Pt-Ni-Cu compound Pt2Ni3Cu (space group P2/m), (001) facet, t_film = 12.5 Å / DFT (LDA) / mean distance to the nearest neighbour: 2.494 Å / distance between the film's outermost nuclei: 10.34 Å / shortest distance between two atoms: 2.478 Å
Li-Ga compound Li3Ga2 (space group R-3m), point defect Ga_Li⁰ (next to 7 Ga and 7 Li), 35-site supercell / DFT-PBEsol / density of states within about 0.4 eV of the Fermi level: 0.197 states/eV per atom